atomic oxygen occupying a subsurface interstice of silicon/titanium-terminated Ti5Si3(0001), weakest-bound O at 10.4 atoms/nm² (5/cell), most stable site at 2.15–4.3 Å depth, others still adsorbed
functional: rev-vdW-DF2
O height above the topmost atoms of the clean surface: -3.86 Å
distance between O and the closest Ti atom: 2.16 Å
nearest-neighbor O–O distance between this atom and the rest of the layer: 4.95 Å
partial charge on O from Bader analysis: -1.37 e

transition state for O diffusion into Rh(111), adsorbed O at 14.2 nm⁻² (8/cell), least-bound atom only, rest left on the surface, connecting its best site in the top 2.15 Å with its best site 2.15–4.3 Å into the slab
functional: rev-vdW-DF2
O height above the topmost atoms of the clean surface: -1.94 Å
distance between O and the closest Rh atom: 1.85 Å
nearest-neighbor O–O distance between this atom and the rest of the layer: 3.93 Å
partial charge on O from Bader analysis: -0.80 e